Simulation summary

Mn2Cu2GeSb (Pmm2), +1% biaxial strain in the (100) plane by DFT (PBEsol) -> maximum distance from Cu to its first-shell neighbors 2.791 Å, strain component in the direction normal to (100) -0.950 %
CuCoNb (No. 74), -1.6% biaxial strain in the (001) plane by DFT (PBEsol) -> maximum distance from Cu to its first-shell neighbors 2.386 Å, strain component in the direction normal to (001) 1.704 %
Cu2CoSnS4 (copper cobalt tin sulfide) (No. 42) by DFT (PBEsol) -> maximum distance from Cu to its first-shell neighbors 2.264 Å
Cu7Ni (No. 12), +2.4% biaxial strain in the (001) plane by DFT (PBEsol) -> maximum distance from Cu to its first-shell neighbors 2.608 Å, strain component in the direction normal to (001) -1.756 %
Ni2CuAl3 (Pm), +1.5% biaxial strain in the (100) plane by DFT (PBEsol) -> maximum distance from Cu to its first-shell neighbors 2.831 Å, strain component in the direction normal to (100) -1.843 %
Al12CuIr3 (No. 25), at 5 GPa by DFT (r2SCAN) -> maximum distance from Cu to its first-shell neighbors 2.834 Å, relative volume variation -3.154 %
Cu5In3O4 (No. 5), +0.75% biaxial strain in the (100) plane by DFT (PBE) -> maximum distance from Cu to its first-shell neighbors 1.864 Å, strain component in the direction normal to (100) -1.093 %
FeCu2SiTe4 (No. 42), -1.6% biaxial strain in the (001) plane by DFT (PBEsol) -> maximum distance from Cu to its first-shell neighbors 2.522 Å, strain component in the direction normal to (001) 1.921 %
CuGe3Te4 (Cmmm), at 6 GPa by DFT (PBE) -> maximum distance from Cu to its first-shell neighbors 2.770 Å, relative volume variation -8.728 %
Cu3Co (No. 65), +3% biaxial strain in the (001) plane by DFT (PBEsol) -> maximum distance from Cu to its first-shell neighbors 2.596 Å, strain component in the direction normal to (001) -1.704 %
Hf4AgCu (C2/m), -1% uniaxial strain along [001] by DFT (PBEsol) -> maximum distance from Cu to its first-shell neighbors 3.166 Å, mean transverse strain ε_trans 0.352 %
GaInCu2O4 (No. 51) by DFT (PBE) -> maximum distance from Cu to its first-shell neighbors 1.865 Å